First-principles data

| crystal | space group | case | theory | calculated band gap [eV] | observed |
|---|---|---|---|---|---|
| Ca4Mg2Sb3As | Cm, no. 8 | on the lattice of Sr4Mg2Sb3As | r²SCAN | 1.4 | - |
| FePd3 | R-3m, no. 166 | - | r²SCAN | 0.0 | FePd3 (Pm-3m): band gap 0 eV (a metal, no gap) |
| Ti2AgCu | P4mm, no. 99 | on the lattice of Hf2AgCu | HSE | 0.0 | - |
| Rb2H2S | C2/c, no. 15 | on the lattice of K2H2S | GW (G₀W₀@r2SCAN) | 5.6 | - |